Formula	Symmetry	Theory	Result
intermetallic LaPt4In	F-43m, #216	r2SCAN	ρ_calc 14.96 g/cm^3; energy relative to competing phases -3 meV per atom; DOS(EF) 0.47 per eV per atom
barium bismuth oxide Ba10Bi4O3	I4/mmm, #139	r2SCAN	ρ_calc 6.38 g/cm^3; cohesive energy (E_coh) 3.92 eV per atom; DOS(EF) 0.45 per eV per atom
AgAsO4	C2/c	r2SCAN+rVV10	ρ_calc 4.78 g/cm^3; energy relative to competing phases 99 meV per atom; cohesive energy (E_coh) 3.69 eV per atom
magnesium gallium tin nitride MgGa2SnN4	Pmn21, #31	r2SCAN	ρ_calc 5.58 g/cm^3; energy relative to competing phases 20 meV per atom; cohesive energy (E_coh) 4.26 eV per atom
manganese iron silicide Mn3FeSi4	R3, #146	r2SCAN	ρ_calc 5.96 g/cm^3; energy relative to competing phases 21 meV per atom; cohesive energy (E_coh) 4.44 eV per atom; DOS(EF) 0.29 per eV per atom
yttrium beryllium oxide Y2BeO4	Pnma, #62	r2SCAN+rVV10	ρ_calc 4.63 g/cm^3; energy relative to competing phases 29 meV per atom; cohesive energy (E_coh) 7.04 eV per atom
BeSiSb2	I-42d, #122	r2SCAN	ρ_calc 4.74 g/cm^3; energy relative to competing phases 36 meV per atom; cohesive energy (E_coh) 3.35 eV per atom
CoP2O6	C2/c, #15	r2SCAN+U	ρ_calc 3.36 g/cm^3; energy relative to competing phases -37 meV per atom
calcium zinc oxide Ca4ZnO5	R-3m, #166	r2SCAN	ρ_calc 3.96 g/cm^3; cohesive energy (E_coh) 5.24 eV per atom
lithium vanadium oxide LiV2O5	Pmn21, #31	r2SCAN+U	ρ_calc 3.32 g/cm^3; energy relative to competing phases 52 meV per atom
magnesium indium gallium telluride MgInGaTe4	I-4, #82	r2SCAN+rVV10	ρ_calc 5.12 g/cm^3; energy relative to competing phases -1 meV per atom; cohesive energy (E_coh) 3.09 eV per atom
intermetallic CoPd3Bi8	P2/m, #10	r2SCAN+rVV10	ρ_calc 11.22 g/cm^3; energy relative to competing phases 61 meV per atom; cohesive energy (E_coh) 3.33 eV per atom; DOS(EF) 0.45 per eV per atom
mercury cadmium zinc sulfide Hg2CdZnS4	I-42m, #121	r2SCAN	ρ_calc 6.10 g/cm^3; energy relative to competing phases 24 meV per atom; cohesive energy (E_coh) 2.45 eV per atom
intermetallic ZrSn2	Fddd, #70	r2SCAN	ρ_calc 7.98 g/cm^3; energy relative to competing phases -45 meV per atom; cohesive energy (E_coh) 4.51 eV per atom; DOS(EF) 0.34 per eV per atom
chromium aluminum carbide Cr3AlC2	P63/mmc, #194	r2SCAN	ρ_calc 5.26 g/cm^3; energy relative to competing phases 34 meV per atom; cohesive energy (E_coh) 4.94 eV per atom; DOS(EF) 0.59 per eV per atom
intermetallic Sc5NbRu6	P-3m1, #164	r2SCAN	ρ_calc 7.92 g/cm^3; energy relative to competing phases 5 meV per atom; cohesive energy (E_coh) 5.95 eV per atom; DOS(EF) 0.56 per eV per atom